Calculated properties

formula  symmetry  method  mean La–neighbor distance (13 nearest neighbors) [Å]
CaLaRh2Sn4  P-1  r2SCAN  3.413